Formula  Theory  Remark  Result
single nitrogen atom on the (110) face of tantalum  r2SCAN+rVV10  -  nearest-neighbour distance to Ta at the saddle point for the most facile hop 1.91 Å; adatom height at the transition state of the easiest hop, relative to the clean surface's outermost atom 1.23 Å; QTAIM (Bader) charge at the saddle point of the lowest-barrier hop -1.42 e; magnitude of the Hirshfeld atomic spin population N↑ − N↓ of the adatom at the easiest hop's saddle point 0.00 μB
isolated Si_ad on θ-TaN(0001) (clean, Ta termination)  rev-vdW-DF2  -  nearest-neighbour distance to Ta at the saddle point for the most facile hop 2.53 Å; adatom height at the transition state of the easiest hop, relative to the clean surface's outermost atom 1.97 Å; QTAIM (Bader) charge at the saddle point of the lowest-barrier hop -0.62 e; magnitude of the Hirshfeld atomic spin population N↑ − N↓ of the adatom at the easiest hop's saddle point 0.00 μB
a single Mo adatom on two layers of pseudomorphic Ta on W(110)  r2SCAN+rVV10  the added element's arrangement is assumed  nearest-neighbour distance to Ta at the saddle point for the most facile hop 2.44 Å; adatom height at the transition state of the easiest hop, relative to the clean surface's outermost atom 1.89 Å; QTAIM (Bader) charge at the saddle point of the lowest-barrier hop -0.35 e; magnitude of the Hirshfeld atomic spin population N↑ − N↓ of the adatom at the easiest hop's saddle point 1.02 μB
single adatom of Ru on Cu(100) with one quarter of its top-layer sites taken by Ta  r2SCAN+rVV10  the adatom is metastable, as it's lower once it enters or rearranges the surface; the adatom is partly embedded, or the surface buckles under it; the added element's arrangement is assumed  adatom–Ta bond length (shortest) at the most stable site 2.20 Å; height above the topmost atom of the clean surface at the most stable adsorption site 1.32 Å; q_Bader at the most stable adsorption site -0.40 e; size of the adatom's Hirshfeld spin moment at its lowest-energy binding site 0.00 μB